crystal  symmetry  system  method  remark  result
Ca3Cu4Si2(010) surface  C2/m, #12  film 8.0 angstroms in thickness  SG4  -  average DOS within approximately ±0.2 eV of the Fermi level 0.622 states/eV per atom
MgTaRh2(100) surface  I4/mmm, #139  film 8.4 angstroms in thickness  HISS  -  average DOS within approximately ±0.2 eV of the Fermi level 0.678 states/eV per atom
Ag7Cu  P4/mmm  (110) surface, 6.1 Å film  r2SCAN  doubtful  average DOS within approximately ±0.2 eV of the Fermi level 0.335 states/eV per atom
Y4InSe3  I4/mmm  -  r2SCAN  -  average DOS within approximately ±0.2 eV of the Fermi level 0.267 states/eV per atom
Ge4C(110) surface  C2/m, #12  film 3.6 angstroms in thickness  BEEF-vdW  -  average DOS within approximately ±0.2 eV of the Fermi level 0.225 states/eV per atom
AgIn3  P-6m2, #187  -  HSE06  -  average DOS within approximately ±0.2 eV of the Fermi level 0.399 states/eV per atom; ⟨vF⟩ 11.13 10⁵ m/s
YIrSi3(100) surface  I4mm, #107  film 6.2 angstroms in thickness  PBEsol  -  average DOS within approximately ±0.2 eV of the Fermi level 0.409 states/eV per atom
Fe2Pd8Sb  C2/m  (110) surface, 7.6 Å film  PBEsol  -  average DOS within approximately ±0.2 eV of the Fermi level 0.748 states/eV per atom; spin polarisation near the Fermi level -46.39 %; max. atomic spin moment ms 3.229 Bohr magnetons
Au3Cu3Ga(10-10) surface  P63/m, #176  film 12.5 angstroms in thickness  vdW-DF-cx  -  average DOS within approximately ±0.2 eV of the Fermi level 0.302 states/eV per atom
NiCu2Al  R3m  (11-20) surface, 5.2 Å film  HISS  -  average DOS within approximately ±0.2 eV of the Fermi level 0.349 states/eV per atom
ordered CaSnAs0.5P0.5(110) surface  P4mm, #99  film 11.8 angstroms in thickness  r2SCAN  -  average DOS within approximately ±0.2 eV of the Fermi level 0.261 states/eV per atom
LaRhAsF  P4/nmm, #129  -  HSE06  doubtful: the average over energy may be far from the value at the Fermi level itself, and can even change the other way  average DOS within approximately ±0.2 eV of the Fermi level 0.209 states/eV per atom
TiNb2Ga2  -  film with its surfaces parallel to the (100) planes, approximately 14 Å thick, indexed in the ordered unit cell, with Al on the outermost Ga sites  HSE06  -  average DOS within approximately ±0.2 eV of the Fermi level 0.392 states/eV per atom; spin polarisation near the Fermi level 0.69 %; max. atomic spin moment ms 0.747 Bohr magnetons
Pt3AuZn4(110) surface  P4/mmm, #123  film 8.1 angstroms in thickness  WC  -  average DOS within approximately ±0.2 eV of the Fermi level 0.370 states/eV per atom
VTeSe4  C2/m, #12  -  rVV10  -  average DOS within approximately ±0.2 eV of the Fermi level 0.389 states/eV per atom; spin polarisation near the Fermi level 73.09 %; GH 14.63 GPa; Hill-averaged Young's modulus 38.59 GPa; max. atomic spin moment ms 1.325 Bohr magnetons; Poisson's ratio (Voigt–Reuss–Hill average) 0.319
Ca2PdCuAl4(010) surface  Amm2, #38  film 6.2 angstroms in thickness  HSE06  -  average DOS within approximately ±0.2 eV of the Fermi level 0.608 states/eV per atom